Simulation summary

The band of the O-H stretch of weakly hydrogen-bonded OH bonded to Si (one mode per cell) at the reacting site after the step O-H* + SiH2I2 → O-SiH2I* + HI on a-SiO2 terminated by OH at an areal density of 4.1 nm⁻² (1.5 nm² per periodic cell) was studied in r2SCAN+rVV10 (remark: one small patch, and a learned potential made the glass; the product may have lower forms), where its mean bond distance of the stretching bonds equals 0.969 angstrom, its longitudinal Cartesian force constant between the bonded atoms equals 45.5 eV/Å² and its H-bond length d(H···I) equals 2.71 angstrom.
Within DFT (PBEsol), the band of the N-H stretch of weakly hydrogen-bonded NH bonded to two Si (mixed with the antisymmetric N-H stretch of NH2 bonded to Hf and Si; one mode per cell) at the reacting site after the step N-H* + Hf(NMe2)4 → N-Hf(NMe2)3* + HNMe2 on β-Si3N4(0001) with 6.0 NH2 and 6.0 NH per nm² (1.5 nm² cell) (remark: the product may have lower forms) is found to have a mean bond distance of the stretching bonds of 1.024 angstrom.
The band of the Ge-Si stretch of SiH2 bonded to Cl and Ge (mixed with the motion of the slab's own bonds; one mode per cell) at the reacting site after the step SiH2Cl2(g) → SiH2Cl* + Cl* (at two bonded surface atoms (bare Ge and bare Ge)) on Si(110) covered with hydrogen except at the reacting site (1.3 nm² per periodic cell) was studied in r2SCAN+rVV10 (remark: the product may have lower forms), where its mean bond distance of the stretching bonds equals 2.393 angstrom and its longitudinal Cartesian force constant between the bonded atoms equals 8.0 eV/Å².
Within rev-vdW-DF2, the band of the O-H stretch of hydrogen-bonded OH bonded to two Al (the 2nd highest in wavenumber of 3 such; one mode per cell) at the reacting site after the step O-H* + SiMe3Cl → O-SiMe3* + HCl on hydroxylated (0001) surface of α-Al2O3 at a bridging OH coverage of 15.3 nm⁻² (1.4 nm² per periodic cell) (remark: the product may have lower forms) is found to have a mean bond distance of the stretching bonds of 0.973 angstrom.